Task: estimate the DFT-r2SCAN result for Y2Pd3PtGa4 in P-4m2.
Answer: minimum Pd–Ga interatomic distance 2.44 angstrom, minimum Pt–Ga interatomic distance 2.51 angstrom and minimum Y–Pd interatomic distance 3.13 angstrom

Q: What does DFT-r2SCAN give for Ta2CoAu in P4mm?
A: The calculated energy gap including spin-orbit interaction is 0.00 eV.

Task: estimate the DFT-HSE06 result for SrCuInTe3 in P21/m.
Answer: calculated electronic band gap 0.67 eV

Task: estimate the DFT-r2SCAN result for LuPd3 in Pm-3m.
Answer: imaginary dielectric function ε2 (interband only) at 3 eV 28 and imaginary dielectric function ε2 (interband only) at 5 eV 8.6

Task: estimate the r2SCAN+U shifted to the HSE06 gap result for NaV3O7 in C2.
Answer: long-wavelength refractive index 2.20, optical dielectric constant 4.83, 589 nm refractive index 2.40, long-wavelength Δn 0.064, Δn at 589 nm 0.049 and energy at which direct absorption first reaches 1 per micrometre 2.40 eV

Q: What does DFT-r2SCAN give for BaInGaF6 in P3m1?
A: The single-crystal elastic constant C11 is 87.5 GPa, the single-crystal elastic constant C12 is 46.8 GPa, the single-crystal elastic constant C13 is 29.2 GPa, the single-crystal elastic constant C33 is 54.7 GPa, the single-crystal elastic constant C44 is 19.5 GPa and the single-crystal elastic constant C14 is -1.5 GPa.

Task: estimate the DFT-r2SCAN result for Ba3Ag2Al4 in C2/m.
Answer: ΔEf -0.24 eV/atom

Q: What does r2SCAN+rVV10 give for C7H8N4S in P21?
A: The electron effective mass for density of states calculations is 11 m0, the conduction-band effective DOS at 300 K is 9.5e+20 cm⁻³, the energy separation between the two lowest conduction bands is 0.00 eV, the hole effective mass mh* is 4.2 m0, the hole DOS mass mdh is 3.3 m0 and the effective valence band density of states (300 K) is 1.5e+20 cm⁻³.